We ran RPBE on rescaled rev-vdW-DF2 geometries on a single substitutional Ni impurity in the surface plane of Pt(111) (remark: the same calculation in rev-vdW-DF2 missed its lab check on pure metals; reference state: magnetic, but relaxed without spin) and found that its segregation energy ΔE_seg referenced to a like site 4.6 Å beneath the surface (negative values favour this site) is 0.53 eV. We ran ωB97M-V/SMD//B3LYP-D4 on the aqueous cleavage of the Si-N bond of SiF3-N(SiH3)2 (a cluster model of silicon nitride) by water (helped by H2SO4) (3 further explicit waters, etchant at 1 mol/L, its parts already together, an alternative to the lowest path found, associative path) (remark: this method missed its lab check; ωB97M-V's Si-N barriers are far below those from measured etch rates) and found that its activation free energy at 25 °C (largest rise from the reactants or any earlier minimum) is 47.5 kJ mol⁻¹. When an interstitial O2 in amorphous InGaZnO_x (In:Ga:Zn = 1:1:4) (at a site beside a void where it rests at charge 0 as a triplet O2 molecule, with O bonded to Zn at 2.41 Å, and O bonded to Zn at 2.22 Å) is calculated with hybrid DFT (HSE06) (remark: a learned potential made the glass; not checked against measurements, and a related check on crystals missed; one site in one model), the (−2/0) CTL below the CBM is 0.44 eV, the (−1/0) CTL below the CBM is 0.95 eV and the (−2/−1) CTL below the CBM is -0.07 eV. When an isolated pair of neutral Y and Nb atoms (lowest electronic state found, spin-unrestricted) is calculated with scalar-relativistic r2SCAN (remark: spin-contaminated, so the true ground state's may differ), the difference between the numbers of majority- and minority-spin electrons at 0.3 Å is 0.00, the difference between the numbers of majority- and minority-spin electrons at 1.3 Å is 0.00, the difference between the numbers of majority- and minority-spin electrons at 1.4 Å is 0.00, the difference between the numbers of majority- and minority-spin electrons at 1.5 Å is 0.00, the difference between the numbers of majority- and minority-spin electrons at 1.6 Å is 0.00 and the difference between the numbers of majority- and minority-spin electrons at 1.8 Å is 0.00.